formula; symmetry; case; functional; remark; result
gaseous Rh(OH)⁻; -; doublet, anion of: hydroxorhodium; ωB97X-D3(BJ); a ground state's spin is unsure; "harm. freq. (mode 1/3, ascending) 446 cm^-1; harm. freq. (mode 2/3, ascending) 729 cm^-1; harm. freq. (mode 3/3, ascending) 3841 cm^-1"
hcp zinc; P6_3/mmc, hexagonal; -; RPBE; -; change in equilibrium volume relative to rev-vdW-DF2 6.0 %
single gas-phase pair of neutral He and In atoms; -; lowest electronic state found, relative to the separated-atom limit; scalar-relativistic LDA; not checked against measurements; "V(r = 1.3 Å) 6.215 eV; V(r = 1.4 Å) 4.173 eV; V(r = 1.5 Å) 2.827 eV; V(r = 1.6 Å) 1.927 eV; V(r = 1.8 Å) 0.895 eV; V(r = 2 Å) 0.400 eV"
anatase titanium dioxide; -; F_O–H_i complex, charge +2, atom: O with 1 H at 0.98 Å and 3 Ti at 2.08 to 2.19 Å, 1.0 Å from the defect; PBEsol ΔSCF on r2SCAN geometries; such values missed their lab check; O 1s BE shift vs. pristine crystal 1.72 eV
hydroxylated monoclinic ZrO2 (-111) surface with a bridging OH density of 4.5 nm⁻²; -; "reaction C6H6N* + H2O → aniline + OH* at a full inhibitor layer of aniline (bound by aniline + OH* → C6H6N* + H2O; 2.3 per nm²), 1.33 nm² supercell, gas pressure 10 Pa"; transition-state theory on r2SCAN+rVV10; this method missed its lab check on layers' densities and losses; "Arrhenius activation energy Ea with the adsorbed state as initial state, T = 250 °C 0.34 eV; log10 of the pre-exponential factor for the reaction from the adsorbed state in s⁻¹ at 250 °C 12.8; lg(k/s⁻¹) for the reaction starting from the adsorbed state, 250 °C 9.6; decadic logarithm of the reverse reaction rate constant, k in s⁻¹, at 250 °C 9.1; Ea for desorption of the gaseous product (Arrhenius, 250 °C) 1.13 eV; base-10 logarithm of the Arrhenius A factor for release of the gaseous product from the surface, in s⁻¹, at 250 °C 18.4"
zinc-blende Si0.5Ge0.5; F-43m, cubic; Ge_i, chemically ordered alloy, defect charge 0; DFT (r2SCAN); "such values missed their lab check; metastable, as the same atoms form a lower defect; one k-point can split like atoms by about 0.3 eV"; "initial-state Ge 2p BE shift vs. pristine bulk (one atom, 1.3 Å from defect center) 0.11 eV; initial-state EB(defective) − EB(pristine) for Ge 2p, averaged over 2 atoms 2.4 Å from the defect center 0.34 eV; initial-state EB(defective) − EB(pristine) for Ge 2p, averaged over 2 atoms 2.9 Å from the defect center -0.15 eV; initial-state EB(defective) − EB(pristine) for Ge 2p, averaged over 4 atoms 4.5 Å from the defect center 0.03 eV; initial-state EB(defective) − EB(pristine) for Ge 2p, averaged over 2 atoms 6.3 Å from the defect center -0.17 eV"
amorphous InGaZnO_x (In/Ga/Zn molar ratio 4/1/1); -; "O atom (bonded to 4 In; 3.02 Å from the defect) at an O vacancy holding two H (charge +2; as one H on metal and a hydroxyl; the missing O was bonded to 4 In; nearest metals In at 2.1 Å, In at 2.2 Å, In at 2.3 Å, In at 2.7 Å and In at 3.6 Å)"; DFT (r2SCAN); "not checked against measurements; a learned potential made the glass; includes a lasting rearrangement of the glass; without the cell's charged background, about 0.2 eV higher per unit of positive charge; with the core hole its sign may differ"; "initial-state chemical shift of the O 1s binding energy from its mean in the defect-free film 0.21 eV; initial-state ΔBE(O 1s) vs. the same atom without the defect -0.09 eV"
amorphous Al2O3 with 7.2 OH per nm²; -; "reaction Mo(CO)6 → Mo(CO)5* + CO at a full inhibitor layer of 1-octanethiol (bound by OctSH + OH* → C8H17S* + H2O; 4.5 per nm²), 1.11 nm² cell, gas at 10 Pa"; transition-state theory on r2SCAN+rVV10; "not checked against measurements; from a constrained structure, not a true saddle; one patch of a glass that a learned potential made; the slab has a lower form; with estimated vibrations"; "log10 of the pre-exponential factor for the reaction from the adsorbed state in s⁻¹ at 250 °C 12.3; lg(k/s⁻¹) for the reaction starting from the adsorbed state, 250 °C -29.5"
InGaZnO4 (amorphous, low density, 5.24 g/cm³); -; "In atom (bonded to 4 O and 1 H; to 5 O without the defect; 1.90 Å from the defect) at an O vacancy holding one H (charge +1; as H on metal; the missing O was bonded to 1 In, 1 Ga and 1 Zn; nearest metals In at 2.1 Å, Zn at 2.4 Å, Ga at 3.3 Å, In at 3.5 Å and Zn at 3.7 Å)"; DFT (r2SCAN); "such values missed their lab check, which had only other elements; a learned potential made the glass; includes a lasting rearrangement of the glass; the sign means little, as η is near 1"; "¹¹⁵In quadrupolar coupling constant C_Q -205 MHz; electric field gradient asymmetry parameter 0.90"
MoO2⁺ + Br + 2e⁻ channel in electron ionization of gaseous MoO2Br; -; -; B2GP-PLYP-D3(BJ)//ωB97X-D3(BJ); "not checked against measurements; spin-contaminated"; thermodynamic threshold (T = 0 K) 12.66 eV
0.50 ML O/Mo(110) in the (2×1) phase (3-fold hollow sites); -; reaction H2 → H* + H* (with one H going to the surface's O), lateral cell area: 1.12 nm²; optB88-vdW//r2SCAN+rVV10; not checked against measurements; adsorbed-product state energy with respect to the isolated reactants -0.10 eV
unpassivated Si(100) reconstructed into asymmetric dimers with p(2×2) periodicity; -; "band of the umbrella of CH3 bonded to C (mixed with the wag of CH2 bonded to C and N; 5 modes per cell) at the reacting site after the step Hf(NEtMe)4 → Hf(NEtMe)3* + NEtMe*, lateral cell size 1.2 nm²"; DFT (PBEsol); "not checked against measurements; the product may have lower forms"; infrared intensity per cell for polarization perpendicular to the surface 14 km/mol